First-principles data

Compound, Symmetry, System, Functional, Remark, Result
Ra₃In₄O₉, "R3̄m, #166", -, HSE, -, calculated energy band gap 2.77 eV
MnPdTe₄, "C2/m, #12", -, r2SCAN+rVV10, -, E_f -0.35 eV/atom
cerium dodecaboride(111), "Fm3̄m, #225", -, r²SCAN, -, γ_surf 2.95 J/m^2
Ba₂Mg₁₆In, "R3m, #160", hydrogen at an interstitial site, r²SCAN, -, E_bind (single H interstitial) 0.27 eV; effective volume of one added hydrogen atom -0.3 Å³; H-induced change in net cell magnetic moment (one atom added) 0.00 Bohr magnetons
CoAl₃O₆, "R3, #146", -, r2SCAN+U, -, calculated smallest direct gap 3.40 eV
U₂Pt₃Al, "C2/m, #12", -, r²SCAN, -, bulk modulus B_0 133 GPa
Cu16FeIn7O32, C2, -, r2SCAN+U, -, modulus of rigidity (G) 69 GPa; Young's modulus E 182 GPa
LaPt₂Al, "Pnma, #62", -, r²SCAN, -, D_calc 11.11 g/cc; energy relative to the most stable decomposition products -19 meV/atom; cohesive energy 5.95 eV/atom; DOS(E_F) 0.57 per eV per atom
YNb₄S₈, "P6₃/mmc, #194", -, r²SCAN, the magnetic order is undecided, maximum local moment m_max 0.08 Bohr magnetons; magnetization 0.02 T; unsigned degree of spin polarisation at E_F 22 %; energy of the lowest non-ferromagnetic order relative to the ferromagnetic state 1.2 meV per magnetic atom
Ag₈Hg₄Sn₃MoSe₁₆(101̄), "Cm, #8", -, r2SCAN+rVV10, -, γ_surf 0.34 J/m^2
CaZr2Rh3, P4/mmm, (001) surface, r²SCAN, -, electron work function 2.09 eV
Sr3GdAl8, R3m, -, r2SCAN+rVV10, the magnetic order is undecided, magnetization M 0.00 μB per atom
Sc3Mg2Tc, P-3m1, (0001) surface, r2SCAN+rVV10, -, γ_surf 1.25 J/m^2
TlCa₂Cl₅, "P2₁/c, #14", -, HSE, -, calculated energy band gap 5.02 eV
Sr₂Rh₃Ge, "R3̄m, #166", -, r²SCAN, -, volume 19.0 Å³ per atom
Cu2ZrSeS2, C2/m, -, DD-r2SCANH with spin-orbit coupling, -, excess of the smallest direct bandgap over the fundamental bandgap at the DD-r2SCANH level 0.29 eV